First-principles data

According to HISS+SOC, As4CdIn2Sn (I-42m, tetragonal) has a V/N of 27.8 Å^3/atom.

According to DFT-r2SCAN, Se2TeZn3 (Imm2, orthorhombic) has a ΔH_f of -0.74 eV/atom.

At the DFT-r2SCAN level, trinickel aluminide (Fm-3m, cubic) shows a density ρ of 7.665 g cm⁻³, a ⟨d_NN⟩ of 2.427 Å, a length of lattice vector a of 5.604 Å and an average distance from the Ni site to its 8 nearest neighbors of 2.427 Å. In experiments on Ni3Al (Pm-3m), the density is 7.3 g/cm³.

According to DFT-PBEsol, Ga4BP5 (I-4) has a n_∞ (orientational average) of 3.321.